Computed values

GaSe in P-6m2, chromium substitutional on gallium (Cr_Ga) (site 1 of 2), 1 out of 16
functional: rev-vdW-DF2
remark: doubtful
ΔE_sub: 1.83 eV

MgBaS2(001) surface in Pnma, 13.8 Å thick layer
functional: HSE06
remark: doubtful: the cell's symmetry or starting geometry may have kept it from a lower structure
ionization potential: 6.29 eV

BaGeOsO6(11-20) surface in P312, 10.3 Å thick layer
functional: r²SCAN
surface energy per unit area: 0.49 J/m^2

InNi2La in Pmma
functional: GGA-PBEsol
lattice parameter a: 5.201 Å
b-axis length: 4.059 Å
c-axis length: 7.087 Å
D_calc: 8.237 g cm⁻³
average nearest-neighbor distance ⟨dNN⟩: 2.589 Å
average distance from La to its 13 nearest neighbors: 3.144 Å

NbAsO5 in P4/n, tin substitutional on niobium (Sn_Nb), 1 out of 4
functional: HSE06
calculated width of the largest electronic gap close to EF: 2.580 eV
calculated HOMO-LUMO gap: 2.320 eV
total spin moment per cell: 1 μB
maximum local spin moment: 0.745 μB

2H-SiC, selenium substitutional on silicon (Se_Si), 1 out of 18
functional: HSE06
remark: doubtful: it includes the strain energy of another functional's geometry
ΔE_sub: 6.87 eV

Ga2In2P3As in Amm2, neutral oxygen in an interstitial position (O_i), 32-atom supercell
functional: HSE06
calculated width of the largest electronic gap close to EF: 1.544 eV
calculated HOMO-LUMO gap: 1.544 eV

Ni3AgSn3 in Cm, (010) surface, 8.2 Å film
functional: HSE06
density of states within about 0.2 eV of the Fermi energy: 0.396 states/eV per atom

WSeTe in Pmmn, sheet, 2-layer
functional: r²SCAN
E_vac − E_CBM: 3.75 eV

Pd3Ti2 in C2/m, silver substitutional on titanium (Ag_Ti), 1 out of 12
functional: GGA-PBEsol
ΔE_sub: 0.96 eV

Ti2Nb2CN3 in P4mm, neutral C-on-N antisite (site 3 of 3), 32-atom cell, from the pure elements
functional: r²SCAN
formation enthalpy: 0.82 eV

CoRu5Sc6 in Immm, neutral scandium vacancy (V_Sc) (next to 2 Co and 6 Ru), supercell size: 24 atoms, reference: pure elements
functional: AM05
remark: doubtful: it includes the strain energy of another functional's geometry
formation enthalpy: 5.23 eV

InZr2Mg in P4/mmm, gallium substitutional on indium (Ga_In), 1 out of 8
functional: GAM
remark: doubtful: it includes the strain energy of another functional's geometry
ΔE_sub: -0.48 eV

Ga5HfSc2 in I4mm, neutral scandium vacancy (V_Sc), supercell size: 64 atoms, reference: pure elements
functional: PET-OMAD-S (machine-learned potential)
formation enthalpy: 2.38 eV

NbHf3VC5(010) surface in Imm2, 9.0 Å thick layer
functional: HSE06
remark: doubtful: it includes the strain energy of another functional's geometry
surface energy per unit area: 1.52 J/m^2

C15 YbFe2 in Fd-3m
functional: MVS
remark: 4f moments left out
density of states within about 0.4 eV of the Fermi energy: 1.065 states/eV per atom
spin polarization ratio near the Fermi energy: -68.56 %
maximum local spin moment: 2.470 μB

V2Ru2Ga in Cmcm, (001) surface, 8.3 Å film
functional: HISS
vacuum work function: 4.82 eV

GaTlF6 in R-3, germanium substitutional on thallium (Ge_Tl), 1 out of 4
functional: PET-OMat-S (machine-learned potential)
ΔE_sub: -1.92 eV

BiTlNaCs in R3m, selenium substitutional on bismuth (Se_Bi), 1 out of 8
functional: GGA-PBEsol
remark: doubtful: the moment doesn't fit the electron count, so bands are partly filled on this k-mesh
total spin moment per cell: 0.778 μB
maximum local spin moment: 0.080 μB

ZnWO4 in P2/c, B substituting for Zn, 1 in 4
functional: r²SCAN
calculated HOMO-LUMO gap: 1.223 eV

ZnO(001) surface in Pnma, 7.8 Å thick layer
functional: GGA-PBEsol
surface energy per unit area: 0.55 J/m^2

CrCl2I in Cmcm
functional: r2SCAN+rVV10
remark: not the ground state
maximum local spin moment: 2.885 μB

Ta2Ba3LiO9 in P-3m1, niobium substitutional on tantalum (Nb_Ta), 1 out of 6
functional: HSE06
density of states within about 0.4 eV of the Fermi energy: 0.503 states/eV per atom

Ir2USi2(100) surface in P4/nmm, 8.1 Å thick layer
functional: GGA-PBEsol
remark: not the ground state
surface energy per unit area: 2.07 J/m^2

A15 Mo3Ge, bismuth substitutional on molybdenum (Bi_Mo), 1 out of 24
functional: GGA-PBEsol
ΔE_sub: 4.23 eV

Ta3MoAs3P in Cm, (010) surface, 5.0 Å film
functional: r²SCAN
surface energy per unit area: 2.45 J/m^2

TaRh2Ni in P4/mmm, neutral Rh-on-Ni antisite, 32-atom cell
functional: r²SCAN
average outward relaxation of the first-neighbor shell around the defect: 0.023 Å
largest atomic shift in the host crystal: 0.032 Å

AlAgGeS4 in I-4, neutral sulfur vacancy (V_S), supercell size: 35 atoms, reference: pure elements
functional: MACE-MPA-0 (machine-learned potential)
formation enthalpy: 2.10 eV

TiHf3S6Se2 in Cm
functional: r2SCAN+D3(BJ)
volume per atom: 22.2 Å³ per atom

CrBO4(100) surface in I-4, 4.6 Å thick layer
functional: MS1
ionization potential: 7.47 eV

Bi2Sb2S3Te3, neutral tellurium vacancy (V_Te) (6-fold site) in a sheet, 20-atom supercell
functional: r2SCAN+rVV10
E_vac − E_CBM: 4.66 eV

Ga2Cs2AsPO in Cm
functional: SevenNet-l3i5 (machine-learned potential)
aggregate shear-wave velocity VS: 1.457 km/s
Debye temperature from elastic constants: 160.4 K